compound; case; method; remark; solute segregation energy, referenced to a substitutional site in bulk CuAl2 (negative values favour segregation) [eV]
substitutional Al on the Cu sublattice at the Σ5 (310)/[001] STGB in θ-CuAl2; substituting for Cu on the boundary plane, one antisite atom per 0.91 nm²; DFT (r2SCAN); not checked against measurements; 0.00